Simulation summary

Within a calculation of effective masses (r²SCAN on HSE06+D3's structure, without spin-orbit coupling), orthorhombic tin monoselenide [Pnma, no. 62] is found to have an average hole effective mass of 0.16 m_e, an electron DOS mass of 0.50 m_e, a m*e along the lightest axis of 0.06 m_e, an electron effective mass in the heaviest direction of 1.57 m_e, an energy separation to the next conduction band at the CBM of 2.67 eV and a density of states effective mass of holes mdh of 0.37 m_e. As measured, SnSe (Pnma) has a hole mass of 0.15 m_e (orthorhombic, density-of-states). trigonal Al2Pb4O7 [P-3m1, no. 164] was studied in r²SCAN, averaged at 300 K, where its average hole effective mass equals 1.13 m_e. rhombohedral Ag3TeSe3Cl [R3m, no. 160] was studied in r²SCAN+rVV10, averaged at 300 K, where its average hole effective mass equals 0.77 m_e. Within r²SCAN, averaged at 300 K, orthorhombic SnLa2S5 [Pbam, no. 55] is found to have an average hole effective mass of 0.70 m_e. WMoSeS3 [P3m1] was studied in r²SCAN+D4, averaged at 300 K, where its average hole effective mass equals 1.08 m_e. hexagonal ordered Ge0.5Si0.5 [P63mc, no. 186] was studied in r²SCAN, averaged at 300 K, where its average hole effective mass equals 0.41 m_e. NbSe2Br2 [C2/m] was studied in r²SCAN+D4, averaged at 300 K, where its average hole effective mass equals 2.16 m_e. rhombohedral NbSBr [R3m, no. 160] was studied in r²SCAN+D4, averaged at 300 K, where its average hole effective mass equals 0.91 m_e. Within r²SCAN+rVV10, averaged at 300 K, trigonal GaSeBr [P3m1, no. 156] is found to have an average hole effective mass of 2.22 m_e. BiMnTe2I [P3m1] was studied in r²SCAN+rVV10, averaged at 300 K, where its average hole effective mass equals 1.22 m_e. HgZnI4 [Pban] was studied in r²SCAN, averaged at 300 K, where its average hole effective mass equals 1.23 m_e. tetragonal PtOsZr2Sb2 [P-4m2, no. 115] was studied in r²SCAN+rVV10, averaged at 300 K, where its average hole effective mass equals 0.52 m_e.